## amorphous In2O3, O atom (bonded to 3 In; 3.58 Å from the defect) at an O vacancy (charge 0; the missing O was bonded to 4 In; nearest metals In at 1.8 Å, In at 1.9 Å, In at 2.2 Å, In at 2.9 Å and In at 3.5 Å)
LAK on r2SCAN geometries results
remark: such values missed their lab check; a learned potential made the glass; it may ionize in a larger cell
¹⁷O C_Q: 4.73 MHz

## transition state for gas-phase ligand exchange between WOF4 and BCl3 to give WOClF3 and BCl2F, singlet channel, step 1 out of 2
ωB97X-D3(BJ) results
magnitude of the imaginary wavenumber: 220 1/cm
Hirshfeld partial charge summed over the first reactant's atoms: 0.06 e

## amorphous phase of In-Ga-Zn-O with 2:3:1 cation stoichiometry, O atom (bonded to 1 In, 1 Ga and 1 Zn; 2.92 Å from the defect) at an O vacancy holding one H (charge -1; as H on metal; the missing O was bonded to 1 In, 1 Ga and 2 Zn; nearest metals Zn at 1.8 Å, Zn at 1.9 Å, Ga at 2.1 Å, In at 2.4 Å and In at 3.4 Å)
HSE06 on r2SCAN geometries results
remark: such values missed their lab check; a learned potential made the glass; metals trap two of the electrons, and in HSE06 such forms are almost never as stable as charge +1
¹⁷O C_Q: 4.58 MHz

## a-Si2N2O whose surface holds 1.7 NH2, 3.4 OH and 3.4 NH per nm², O atom (bonded to N of the surface; accepting an H bond from O) of reacted O3 (split into O2 (on Si) and H2NO (with NH2 from the slab, with no bond to the surface)), adsorbate coverage of 0.85 per nm²
r2SCAN ΔSCF on r2SCAN+rVV10 geometries results
remark: its lab check passed, but had no case like this; one small patch, and a learned potential made the glass; the surface is metastable, as it has a lower form; other products may be lower; less sure, as electrons probably drifted into a level that the hole pulls down
binding energy E_b of the oxygen 1s level with respect to the vacuum level of the surface without adsorbates (calibrated to one measured line): 538.46 eV
ΔBE(O 1s) vs. the substrate peak: 2.11 eV
final-state relaxation term in BE(O 1s) − BE(substrate O 1s): -0.26 eV

## (100)-oriented Si0.5Ge0.5 with a bare surface (tilted dimers, p(2×2) superstructure), Cl atom (bonded to Zr, and to Si of the surface; one of 2 alike) of intact adsorbed ZrCl4, adsorbate coverage of 0.82 per nm²
HSE06 ΔSCF on r2SCAN+rVV10 geometries results
remark: its lab check passed, but had no case like this; one random arrangement of the alloy
binding energy E_b of the chlorine 2p3/2 level with respect to the vacuum level of the surface without adsorbates (calibrated to one measured line): 204.60 eV

## IrSi [Pnma], S migration by the interstitial mechanism, on the way S takes a site of Si and pushes that atom out
RPBE on rescaled r2SCAN geometries results
remark: not checked against measurements
diffusion barrier in the (100) plane without zero-point correction: 1.64 eV
migration energy E_m within the (100) plane including r2SCAN ZPE: 1.61 eV

## rocksalt-structured GaN with 12.5% of its cation sites taken by Li and 25% by Zr, fully relaxed Ga30Zr12Li6N48 supercell, one special quasi-random structure
HSE06 on r2SCAN+rVV10 geometries results
remark: this method missed its lab check
computed E_gap (counting any defect levels): 2.49 eV

## atomic Sn incorporated interstitially in silicon-rich a-SiN:H ([H] = 13 at.%), charge +4 e, most stable site in each amorphous cell, cell-averaged
r2SCAN meta-GGA results
remark: this method missed its lab check; the glass is a bond-switching model; charge or spin leaves the guest in some cells
distance between Sn and the closest atom: 2.24 angstrom

## Ge(111) with a full layer of H, one on each top Ge atom, etch step (*Ge)2GeI2 + I2(g) → (*Ge)GeI3 + *GeI (I2 breaking the Ge-Ge back bond; once the site has reacted with 1 HI), cell area 1.25 nm²
rev-vdW-DF2//r2SCAN+rVV10 results
remark: r2SCAN+rVV10 missed its lab check on barriers; a lower path may exist; other bonds change too
activation energy from the adsorbed state: 1.19 eV
energy of the transition state relative to the isolated reactants: 0.56 eV
overall energy barrier (largest energy rise from any state to any later state): 1.19 eV

## pristine Si(100) in the p(2×2) asymmetric-dimer structure, band of the Hf-N stretch of N bonded to two C and Hf (mixed with the rock of CH3 bonded to N; symmetric N-C stretch of CH3 bonded to N; the higher in wavenumber of 2 such; one mode per cell) at the reacting site after the step HfCp(NMe2)3 → Hf(C5H5)(NMe2)2* + NMe2*, simulation cell of 1.2 nm²
rev-vdW-DF2 results
remark: the product may have lower forms
ν̃_harm: 527 1/cm

## (001)Si/SiO2 structure (model no. 3), O atom (bonded to 2 Si at 1.61 Å with an angle of 140°; 3.6 Å from the defect's centre; 3.0 Å into the amorphous SiO2 from the interface) at a Si dangling bond (backed by three Si, a centre of the Pb family) with added SH (charge 0; 0.3 Å into the amorphous SiO2 from the interface) in a stack
HSE06 ΔSCF results
remark: atoms' shifts narrowly missed their lab check; one small model of the interface
ΔE_B(O 1s) referenced to the average line position inside the a-SiO2 layer without the defect: -0.35 eV

## dissociation of adsorbed MoBr4 into adsorbed MoBr3 and Br on H-covered, Si-terminated tetragonal MoSi2(112) (7.3 H nm⁻²), A = 1.24 nm²
harmonic transition-state theory on rev-vdW-DF2 results
remark: this method missed its lab check on clean surfaces' barriers; the surface itself rearranges; the layer rearranges into a higher form than its reference, and a lower one may exist; may be too fast, as any rise to the separated fragments isn't counted
log10(k_1/s⁻¹), forward step, T = 200 °C: 11.9
log10(k_1/s⁻¹), forward step, T = 300 °C: 12.0
log10(k_1/s⁻¹), forward step, T = 400 °C: 12.0
log10(reaction probability per collision from the gas) at 300 °C, site blocking by the layer ignored: 0.0

## α-quartz SiO2 [P3221], S on O's site next to Sn on Si's site, charge +3, spin 1/2, about C1 symmetry, nucleus: Sn with 3 O at 1.91 to 2.24 Å and 1 Si at 2.62 Å, part of the defect, 3.54 Å from the atom with the most spin
PBEsol on HSE06 geometries results
remark: the isotropic part lacks core polarization
isotropic component of the tin-119 hyperfine tensor: -10.7 MHz
A_dip(¹¹⁹Sn) (A∥ = A_iso + 2A_dip): -2.77 MHz

## RuSi (ruthenium monosilicide) [Pm-3m, No. 221], uniaxial strain ε_zz, z ⊥ (110), ε_xx = ε_yy = ε_xy = 0
r2SCAN meta-GGA results
remark: past the first instability in r2SCAN
min. phonon freq. (9% tensile strain, small-supercell q-points, excl. Γ acoustic modes, imaginary if < 0): -3.18 THz
min. phonon freq. (12% tensile strain, small-supercell q-points, excl. Γ acoustic modes, imaginary if < 0): -4.81 THz
min. phonon freq. (18% tensile strain, small-supercell q-points, excl. Γ acoustic modes, imaginary if < 0): -6.42 THz

## clean Mo(100) + 7.6 S/nm², recoil ejection of MoS from the surface, collective kick of the MoS unit (shared ligands in) along the surface normal, outward, 9 Mo–Mo, 3 Mo–S and 4 S–Mo bonds to the surface, Mo at −1.25 Å relative to the highest atom, 0.79 nm² cell, 0 K
r2SCAN meta-GGA results
remark: this method missed its lab check on differences between elements' cohesive energies
E_removal (neutral MoS to infinite separation, unrelaxed): 9.18 eV

## one additional Ar atom incorporated in an amorphous TaN matrix, in one cell, at the most stable site, with nearby atoms N 2.69, N 2.74, N 2.74, N 2.75, N 2.78, N 2.80, Ta 2.93, Ta 2.94, Ta 2.98, N 3.09, Ta 3.09, Ta 3.10, Ta 3.13, Ta 3.35, Ta 3.36, Ta 3.42 Å away
r2SCAN meta-GGA results
remark: a most stable site has a host atom moved to another place, and a lower one may have been missed; a learned potential made the glass
Bader charge on Ar: -0.12 e
approximate V̄_Ar per atom: 16.4 Å³
greatest distance moved by a host atom (one of the tantalum atoms): 3.21 angstrom

## Ge substituting for Al at the Σ3 (111)[1-10] symmetric tilt grain boundary in NiAl with the CsCl structure, solute coverage of one atom per 0.57 nm²
GGA-PBEsol results
remark: not checked against measurements
lowest segregation energy, referenced to a substitutional site in bulk NiAl (negative values favour segregation): -0.29 eV

## H2 adsorbed on the Si-terminated Mo3Si(110) surface precovered with 8.9 Si atoms/nm², A = 1.35 nm²
RPBE//rev-vdW-DF2 results
remark: the same calculation in rev-vdW-DF2 missed its lab check on clean surfaces; it binds differently on the clean surface
ΔE_ads relative to the clean surface (positive = weaker adsorption): 0.18 eV

## heterostructure of monolayer WSe2 on polar monolayer CuBiP2Se6, 2×2 stacked on 1×1, lattice mismatch accommodated by straining the polar layer, polarized away from WSe2 with its Cu on the far side
r2SCAN+rVV10 results
remark: not checked against measurements
E_VBM referred to the vacuum level above, at K after zone folding into the supercell BZ: -5.349 eV
fraction of the VBM probability density in layer 1 from the bottom: 0.00 %
fraction of the VBM probability density in layer 2 from the bottom: 100 %
conduction band edge E_c at the supercell Γ point with respect to the vacuum above the slab: -4.353 eV
layer 1 contribution to the CBM (layers counted from the bottom): 98 %
layer 2 contribution to the CBM (layers counted from the bottom): 2 %

## HCOOH(ad) on an Ir(111) slab preloaded with 3.1 acac ligands per nm², 1.61 nm² cell, acac: acetylacetonate
rev-vdW-DF2 results
remark: this method missed its lab check on clean surfaces; the layer rearranges into a lower form than its reference; the layer has a lower arrangement that the search missed; the search may have missed a lower arrangement of the layer; the clean surface's cell may differ in width; it binds differently on the clean surface
ΔE_ads relative to the clean surface (positive = weaker adsorption): 0.06 eV

## Pd2Si [P-62m], Zr migration by the vacancy mechanism, on Pd's site, paired with a vacancy of Pd
optB86b-vdW on r2SCAN geometries results
remark: not checked against measurements; the whole cell distorts, so it may depend on the cell's size
E_b(solute–vacancy), with E_b > 0 for attraction: 0.17 eV

## amorphous form of Ga2O3, O atom (of a hydroxyl; neighbours Ga at 1.90 Å (which has 5 O), Ga at 2.10 Å (6 O); H at 0.973 Å; 0.97 Å from the defect) at interstitial H (charge +1; as a hydroxyl; nearest metals Ga at 2.3 Å, Ga at 2.6 Å, Ga at 2.7 Å, Ga at 2.7 Å and Ga at 2.9 Å), 1 eV smearing, energy calibration from the experimental ZnO peak position
r2SCAN with a full core hole results
remark: not checked against measurements; a learned potential made the glass
maximum cross-section σ_max of the 1st of 2 O K-edge absorption peaks: 1.83 Mb
oxygen K-edge photoabsorption cross section at peak 2 of 2: 1.11 Mb

## otherwise clean InAs(001)-β2(2×4), reaction H* + H* → H2(g) (recombinative desorption) at a threefold atom at the trench's edge and the dimer atom that it bears (In-H and As-H), 2.96 nm² cell
transition-state theory on HSE06-D3(BJ)//r2SCAN+rVV10 results
remark: r2SCAN+rVV10 missed its lab check on barriers
log10 k (k in s⁻¹) at 400 °C: 2.1
log10 k (k in s⁻¹) at 550 °C: 4.2
log10 k (k in s⁻¹) at 700 °C: 5.6

## a shorted capacitor of tetragonal (P42/nmc) ZrO2 (100) between N-ended TiN(111) electrodes, 8 cation planes thick, clamped to the polar phase's lattice, pseudocubic indices, fourfold axis in the plane along the polar phase's long axis, rock-salt TiN strained to fit the film, abrupt single-domain model
PBEsol on r2SCAN+rVV10 geometries results
remark: not checked against measurements; an electrode reconstructed
electric field across the film thickness (magnitude): 0.1 MV/cm

## a-In-Zn-O (cation ratio In:Zn = 1:2), Zn atom (bonded to 5 O; 2.62 Å from the defect) at interstitial H (charge +1; as a hydroxyl; nearest metals Zn at 2.5 Å, In at 2.6 Å, Zn at 2.6 Å, Zn at 2.6 Å and In at 3.0 Å)
r2SCAN meta-GGA results
remark: not checked against measurements; a learned potential made the glass; includes a lasting rearrangement of the glass; without the cell's charged background, about 0.2 eV higher per unit of positive charge; with the core hole its sign may differ
initial-state Zn 1s binding energy relative to the average for zinc in the defect-free film: -0.27 eV
defect-induced initial-state shift in the Zn 1s binding energy of the same atom: 0.04 eV

## nitrogen on the oxygen site near the interface of a-HfO2 on a-InGaZn4O7, d = 2.9 Å from interface 2 into a-InGaZn4O7, first shell 1 Ga / 3 Zn
HISS results
remark: one site in one model; a metastable level in HSE06; the glass itself may hold the carrier; includes a wider rearrangement of the stack; not converged with the cell's size; its depth differs with its charge; the same calculation in HSE06 missed its lab check
(+3/+2) charge transition level above the VBM of amorphous InGaZn4O7: 3.11 eV
(+2/+1) charge transition level above the VBM of amorphous InGaZn4O7: 2.70 eV
(+1/0) charge transition level above the VBM of amorphous InGaZn4O7: 2.67 eV

## AlN(10-10), with one OH on each top Al and one H on each top N, band of the Al-O stretch of OH bonded to Al (mixed with the bend of OH bonded to Al; motion of the slab's own bonds; 4 modes per cell) at the reacting site before the step O-H* + MoO2Cl2 → O-MoO2Cl* + HCl, 0.9 nm² cell
r2SCAN+rVV10 results
mean internuclear distance r of the bonds taking part in the stretch: 1.735 angstrom
interatomic force constant along the bond axis, from the Cartesian Hessian: 19.3 eV/Å²
proportion of the band due to the named motion: 71 %

## an antiparallel bilayer of GaSe-type AlTe midway between AbbA BaaB and AbbA CbbC stacking, sites lettered from the bottom, anions in capitals
DFT-LDA results
remark: not checked against measurements
ΔE relative to AbbA BaaB stacking: 19.41 meV per unit cell
van der Waals gap (distance between facing atomic planes): 3.517 angstrom

## a-Ga-Zn-O (cation ratio Ga:Zn = 2:1), O atom (bonded to 2 Ga and 1 Zn; 2.84 Å from the defect) at interstitial H (charge +1; as a hydroxyl; nearest metals Ga at 2.4 Å, Zn at 2.5 Å, Ga at 2.5 Å, Ga at 2.6 Å and Zn at 3.3 Å)
HSE06 on r2SCAN geometries results
remark: such values missed their lab check; a learned potential made the glass; the sign means little, as η is near 1
¹⁷O C_Q: -4.48 MHz

## abstraction by H in the gas phase, Al(CH3CH(CH3)O)(CH3)2 + H → Al(CH3CH(CH2)O)(CH3)2 + H2
transition-state theory with Eckart tunneling on CCSD(T)//ωB97X-D3(BJ) results
remark: this method's rates of abstraction were about tenfold off measurements
log₁₀ of the second-order rate constant (cm³ molecule⁻¹ s⁻¹) in the infinite-pressure limit at 100 °C: -17.4
log₁₀ of the second-order rate constant (cm³ molecule⁻¹ s⁻¹) in the infinite-pressure limit at 200 °C: -16.2
log₁₀ of the second-order rate constant (cm³ molecule⁻¹ s⁻¹) in the infinite-pressure limit at 300 °C: -15.3
log₁₀ of the second-order rate constant (cm³ molecule⁻¹ s⁻¹) in the infinite-pressure limit at 400 °C: -14.7

## Ru-site Mo at the commensurate RuAl(110)/3C-SiC(111) heterointerface, Si-terminated on the SiC side, one solute per 1.64 nm² of interface, lattice-matched at 13:20 surface cells with a 16.1° twist, mismatch strain of 0.8% and -1.3% taken up by SiC
GGA-PBEsol results
remark: the same calculation in r2SCAN missed its lab check; an idealized interface, with no sites tried inside the SiC
solute-induced change in the work of separation per solute atom in the Rice-Wang model, solute on the RuAl side after fracture (negative = embrittling): -0.33 eV

## O vacancy close to the o-Hf0.5Zr0.5O2(100)/a-Al2O3 heterointerface, 0.0 Å into the amorphous Al2O3 from interface 1, total charge +2, reaction: H in the O vacancy + H on a nearby anion → the vacancy + H2
r2SCAN + transition-state theory with a kT/h prefactor results
remark: one path at one site in one model; not checked against measurements
log10 of the forward rate constant (s⁻¹) from the ZPE-corrected barrier at 125 °C: 1.7
log10 of the forward rate constant (s⁻¹) from the ZPE-corrected barrier at 400 °C: 6.5